We ran r2SCAN+rVV10 on Cu2MgSnSe4 (I-4) and found that its calculated band gap is 0.26 eV.
We ran r2SCAN+rVV10 on Ba$_{2}$MoO$_{5}$ (Pnma) and found that its calculated band gap is 2.49 eV.
When ordered BeSn$_{0.5}$Ge$_{0.5}$P$_{2}$ (I-4) is calculated with DD-r2SCANH with spin-orbit coupling, the calculated band gap is 1.63 eV.
We ran HSE06 hybrid DFT on ErV$_{3}$O$_{9}$ (C2/c) (remark: 4f levels left out) and found that its calculated band gap is 4.26 eV.
When SrSn$_{2}$Br$_{6}$ (C2/m) is calculated with G0W0 with spin-orbit coupling, the calculated band gap is 4.24 eV.
We ran G0W0 with spin-orbit coupling on pyrite-type CdSe$_{2}$ and found that its calculated band gap is 1.61 eV.
We ran HSE06 hybrid DFT on Ba$_{8}$Rh$_{7}$SbF$_{40}$ (P-1) and found that its calculated band gap is 1.99 eV.
We ran r2SCAN meta-GGA on La$_{6}$BO$_{6}$N$_{3}$ (Cmcm) and found that its calculated band gap is 1.37 eV.